Computed values

Q: What does DFT (r2SCAN) give for La$_{5}$Y$_{6}$Sc [No. 12]?
A: The electrons per atom (filled shells, La 5d) is 2.5, the band centre from the Fermi level (filled shells, La 5d) is -0.98 eV, the electrons per atom (filled shells, La 4f) is 0.1, the band centre from the Fermi level (filled shells, La 4f) is -0.59 eV, the electrons per atom (filled shells, Y 4d) is 1.9 and the band centre from the Fermi level (filled shells, Y 4d) is -0.90 eV.

Q: What does r²SCAN+U give for SrMnO$_{3}$ [No. 15]?
A: The electron density of states mass is 3.8 m_e, the effective density of conduction states at 300 K is 1.9e+20 per cm³, the distance to the next conduction band of its spin is 0.00 eV, the hole mass is 3.4 m_e, the hole density of states mass is 4.4 m_e and the effective density of valence states at 300 K is 2.3e+20 per cm³.

Task: estimate the DFT (r2SCAN) result for Bi2(SO4)3 [C2/c].
Answer: electron effective mass 2.50 m_e

Q: What does r²SCAN+rVV10 give for Ni$_{4}$Co$_{2}$PdSe$_{12}$ [No. 12]?
A: The states at the Fermi level per eV per atom of its element (Ni 3d) is 0.37, the states at the Fermi level per eV per atom of its element (Co 3d) is 0.40, the states at the Fermi level per eV per atom of its element (Pd 4d) is 0.41 and the states at the Fermi level per eV per atom of its element (Se 4p) is 0.39.

Q: What does DFT (r2SCAN) give for Ba$_{3}$Ag$_{2}$Ga$_{9}$ [No. 71]?
A: The states at the Fermi level is 0.30 per eV per atom.

Task: estimate the DFT (r2SCAN) result for Pt2Cu5 [C2/m].
Answer: colour CIELAB (L*) 83, colour CIELAB (a*) 0.00, colour CIELAB (b*) 5 and colour CIELAB (C*) 5

Task: estimate the DFT (r2SCAN) result for GdAu [No. 221].
Answer: magnetic moment 0.0 μB/atom

Task: estimate the DFT (r2SCAN) result for RuPtAg [No. 129].
Answer: mean interband ε2 from 800 to 2500 nm 72